Calculations on TlNpGeSe3 (P21/m) with r²SCAN+rVV10 yield an energy above hull of 67 meV/atom, a cohesive energy of 4.18 eV/atom, a density of 7.14 g/cm³ and a formation energy with spin-orbit coupling of -0.879 eV/atom.

Calculations on RbCu2Sc3Te6 (C2/m) with DFT-HSE06 yield a computed least direct gap of 1.03 eV, a computed band gap with spin-orbit coupling of 0.48 eV and a computed least direct gap with spin-orbit coupling of 0.92 eV.

Calculations on SrAu3Ga (I4mm) with DFT-r2SCAN yield a volume of 22.3 Å³ per atom.

Calculations on OsOF5 (Pnma) with r²SCAN+rVV10 yield a mean spins with what they induce (Os) of 1 μB.

With r²SCAN+rVV10, we obtain for La5AgBi3 (P63/mcm) a states at the Fermi level per eV per atom of its element (La 5d) of 1.33, a states at the Fermi level per eV per atom of its element (La 4f) of 0.11, a states at the Fermi level per eV per atom of its element (Ag 4d) of 0.032, a states at the Fermi level per eV per atom of its element (Bi 6s) of 0.012 and a states at the Fermi level per eV per atom of its element (Bi 6p) of 0.097.

With DFT-r2SCAN, we obtain for olivine Mn2GeS4 a bulk modulus of 60 GPa.

Calculations on KBeUS4 (P21/m) with DFT-HSE06 yield a computed band gap of 0.91 eV.

Calculations on Hf4ZnIn2 (Cmmm) with DFT-r2SCAN yield a volume of 21.5 Å³ per atom.

Calculations on CsHgInBr4 (C2/m) with r²SCAN+rVV10 yield a quadrupole coupling size (In) of 76.2 MHz and a highest NQR line (In) of 12.6 MHz.

Calculations on LiSrNpO5 (C2/c) with DFT-r2SCAN yield a field gradient Vzz (Li) of 0.069 ×10²¹ V/m², a field gradient's asymmetry (Li) of 0.61, a quadrupole coupling size (Li) of 0.067 MHz, a highest NQR line (Li) of 0.035 MHz, a field gradient Vzz (Sr) of 12.8 ×10²¹ V/m² and a field gradient's asymmetry (Sr) of 0.37.

Calculations on Rb2TlCd2F7 (I4/mmm) with DFT-HSE06 yield a computed band gap of 5.72 eV.

Calculations on (H3O)SbF6 (I213) with r²SCAN+rVV10 yield a distance to the next valence band of 0.03 eV.

With r²SCAN+rVV10, we obtain for C26H20FeN10O4S2 (P-1) an electron density of states mass of 9.1 m_e, an effective density of conduction states at 300 K of 6.9e+20 per cm³, a distance to the next conduction band of its spin of 0.02 eV, a distance to the conduction bottom of the other spin of 0.02 eV, a hole density of states mass of 11 m_e and an effective density of valence states at 300 K of 9.6e+20 per cm³.

With r²SCAN+rVV10, we obtain for Np2H2I3Cl (P3m1) a field gradient Vzz (Cl) of 0.027 ×10²¹ V/m², a field gradient's asymmetry (Cl) of 0.00, a quadrupole coupling size (Cl) of 0.052 MHz and a highest NQR line (Cl) of 0.026 MHz.

Calculations on NaWF5 (C2/c) with r²SCAN+U yield an energy above hull of 2 meV/atom and a density of 4.65 g/cm³.

Calculations on FeTcF6 (P-1) with r²SCAN+U yield an other spins edge below the valence band top of 1.95 eV and an other spins edge above the conduction band bottom of 0.91 eV.

With DFT-r2SCAN, we obtain for Ni3Al5 (C2/c) an interband ε2 (0.5 eV) of 66, an interband ε2 (0.75 eV) of 32, an interband ε2 (1 eV) of 24, an interband ε2 (1.25 eV) of 30, an interband ε2 (1.5 eV) of 33 and an interband ε2 (2 eV) of 27.

With r²SCAN+rVV10, we obtain for wurtzite zinc telluride (P63mc) an electrons per atom (filled shells, Zn 3d) of 10, a band centre from the valence band top (filled shells, Zn 3d) of -6.98 eV, an electrons per atom (filled shells, Te 5s) of 1.9, a band centre from the valence band top (filled shells, Te 5s) of -11.26 eV, an electrons per atom (filled shells, Te 5p) of 5.1 and a band centre from the valence band top (filled shells, Te 5p) of -2.53 eV.

With DFT-r2SCAN, we obtain for BaScBS4 (P21/m) a mean Bader charge (Ba) of 1.52 e, a mean Bader charge (Sc) of 1.89 e, a mean Bader charge (B) of 1.62 e and a mean Bader charge (S) of -1.26 e.

With r²SCAN+rVV10, we obtain for TlReCl6 (R-3) an energy of formation of -1.00 eV per atom.

Calculations on Rb2AgRhBr6 (P-3m1) with r²SCAN+rVV10 yield a volume of 30.6 Å³ per atom.

With DFT-r2SCAN, we obtain for the 237Np Mössbauer effect in KSrNpO4 (I4mm) an isomer shift against NpAl2 (Np) of -38 mm/s.

Calculations on PtCu2Zn (P4/mmm) with DFT-r2SCAN yield a resistivity times mean free path along worst axis of 20.5 ×10⁻¹⁶ Ω m².

With DFT-r2SCAN, we obtain for Zr5MnSb2 (I4/mcm) a sizes of spin moments (with spin-orbit coupling, Mn) of 3.52 μB.